Computed values

r2SCAN+rVV10 on rescaled PBEsol geometries predicts that atomic chlorine adsorbed on the (111) surface of copper (Cu) (Fm-3m) (unreconstructed (557) vicinal, 12.4 Å wide terraces bounded by close-packed A steps (square microfacets), Cl in mid-terrace hcp hollows with 3 bonds to terrace Cu, adsorbates 7.6 Å apart parallel to the steps) (remark: not checked against measurements) has an E − E(most stable terrace site) of 0.04 eV.

DFT-PBEsol gives atomic fluorine adsorbed on the (0001) surface of elemental ruthenium (Ru) (P63/mmc) (unreconstructed vicinal (01-19), close-packed A step (square microfacet), alternating A/B steps, avg. terrace width 10.5 Å, F site: hcp (mid-terrace), coordination: 3 Ru (terrace), 1 F/8.1 Å of step) (remark: not checked against measurements) an E − E(most stable terrace site) of 0.12 eV.

DFT-PBEsol predicts that atomic hydrogen adsorbed on the (111) surface of platinum (Pt) (Fm-3m) (non-reconstructed (332) vicinal, 12.8 Å terraces separated by close-packed type-B steps with triangular microfacets, H occupying fcc step sites 8.3 Å apart along the step, each binding 2 Pt on the step edge and 1 in the terrace) (remark: not checked against measurements) has an E − E(most stable terrace site) of -0.04 eV.

DFT-PBEsol predicts that atomic carbon adsorbed on the (110) surface of molybdenum (Mo) (Im-3m) (stepped (5 4 -1) surface without reconstruction, 11.5 Å terraces, step edges parallel to [1-11], C atoms 8.1 Å apart along the step, each bound at the step to 1 edge, 1 terrace and 2 step-bottom Mo atoms) (remark: not checked against measurements) has an E − E(most stable terrace site) of 0.09 eV.

r2SCAN+rVV10 on rescaled PBEsol geometries gives atomic sulfur adsorbed on the (111) surface of metallic silver (Ag) (Fm-3m) (non-reconstructed (332) vicinal, 13.2 Å terraces separated by close-packed type-B steps with triangular microfacets, S occupying fcc step sites 8.6 Å apart along the step, each binding 2 Ag on the step edge and 1 in the terrace) (remark: not checked against measurements) an E − E(most stable terrace site) of -0.10 eV.